DFT results

Experiment gives Fe2O3 (hematite, R-3c) a band gap of 2.3 eV (298 K, n-type). At the r2SCAN+rVV10 level, the (0001) surface of Fe2O3 (R-3c) (6.6 Å film) shows a theoretical bandgap of 0.00 eV.